Calculations on intermetallic MgMoAu2 (space group #123) with DFT (PBEsol) yield a Debye temperature from elastic wave velocities of 256.9 K.
With DFT (PBEsol), we obtain for Cd4STe3 (space group #121) a Debye temperature from elastic wave velocities of 170.8 K.
Calculations on intermetallic CaYCdAg (space group #216) with DFT (PBEsol) yield a Debye temperature from elastic wave velocities of 234.0 K.
With DFT (PBEsol), we obtain for Mg3Cd4S5Se2 (space group #160) a Debye temperature from elastic wave velocities of 233.9 K.
With SOGGA, we obtain for Na2ScO6I (space group #148) a Debye temperature from elastic wave velocities of 560.6 K.
With DFT (PBEsol), we obtain for Li2SnGeBr6 (space group #146) a Debye temperature from elastic wave velocities of 144.3 K.
Calculations on rubidium barium arsenide (RbBaAs) (space group #194) with DFT (PBEsol) yield a Debye temperature from elastic wave velocities of 196.7 K.
Calculations on sodium cadmium gallium selenide (NaCd2GaSe4) (space group #31) with MACE-MPA-0+D3(BJ) (machine-learned potential) yield a Debye temperature from elastic wave velocities of 161.0 K.
With DFT (PBEsol), we obtain for intermetallic ScRhAu2 (space group #139) a Debye temperature from elastic wave velocities of 299.1 K.
With DFT (PBEsol), we obtain for Cd2BiSbO6 (space group #148) a Debye temperature from elastic wave velocities of 389.3 K.
Calculations on Ba4HfGe3O12 (space group #123) with DFT (PBEsol) yield a Debye temperature from elastic wave velocities of 547.0 K.
Calculations on hafnium tantalum niobium carbide (Hf2TaNbC4) (space group #65) with DFT (PBEsol) yield a Debye temperature from elastic wave velocities of 610.8 K.
With DFT (PBEsol), we obtain for intermetallic W2PtRu (space group #38) a Debye temperature from elastic wave velocities of 364.6 K.
Calculations on Al3GaPAs3 (space group #160) with DFT (PBEsol) yield a Debye temperature from elastic wave velocities of 390.8 K.
Calculations on Al2C3N6 (space group #167) with DFT (PBEsol) yield a Debye temperature from elastic wave velocities of 710.8 K.
Calculations on Ga5AlSb4As2 (space group #156) with DFT (PBEsol) yield a Debye temperature from elastic wave velocities of 261.5 K.
Calculations on ZrIn2Zn (space group I4/mmm) with DFT (PBEsol) yield a Debye temperature from elastic wave velocities of 314.8 K.
With DFT (PBEsol), we obtain for intermetallic Ta5Ru (space group #12) a Debye temperature from elastic wave velocities of 307.2 K.
With PET-OMAD-S (machine-learned potential), we obtain for Cd2Sn2P3Sb (space group #5) a Debye temperature from elastic wave velocities of 244.7 K.
With vdW-DF2, we obtain for KNaSbH (space group #156) a Debye temperature from elastic wave velocities of 150.9 K.
Calculations on CsKLi2Sn2S4 (space group #8) with PET-OMAD-S (machine-learned potential) yield a Debye temperature from elastic wave velocities of 183.6 K.
Calculations on barium radium selenide (BaRaSe2) (space group #59) (2/2 SL) with DFT (PBEsol) yield a Debye temperature from elastic wave velocities of 190.0 K.
Calculations on TiSi3O8 (space group #10) with r2SCAN meta-GGA yield a Debye temperature from elastic wave velocities of 1083 K.
Calculations on Ga3AlSeS5 (space group #8) with PET-OMat-S (machine-learned potential) yield a Debye temperature from elastic wave velocities of 284.1 K.
With DFT (PBEsol), we obtain for intermetallic TaCu (space group #62) a Debye temperature from elastic wave velocities of 255.2 K.
Calculations on NbSi2C3 (space group #44) with HSE06 hybrid DFT yield a Debye temperature from elastic wave velocities of 672.3 K.
With DFT (PBEsol), we obtain for TiSi2O6 (space group C2) a Debye temperature from elastic wave velocities of 408.3 K.
With MACE-MPA-0 (machine-learned potential), we obtain for strontium lanthanum oxide (Sr3LaO4) (space group #12) a Debye temperature from elastic wave velocities of 366.6 K.
Calculations on B4P2AsSb (space group #25) with GFN1-xTB (tight binding) yield a Debye temperature from elastic wave velocities of 687.0 K.
With HSE06 hybrid DFT, we obtain for Mg3BeSTe3 (space group #160) a Debye temperature from elastic wave velocities of 251.8 K.
Calculations on BaAg2Al (space group R-3m) with DFT (PBEsol) yield a Debye temperature from elastic wave velocities of 203.5 K.
Calculations on Mg5SSe4 (space group Immm) with DFT (PBEsol) yield a Debye temperature from elastic wave velocities of 415.8 K and a harmonic average of the effective mass of holes over crystal directions of 0.565 m0.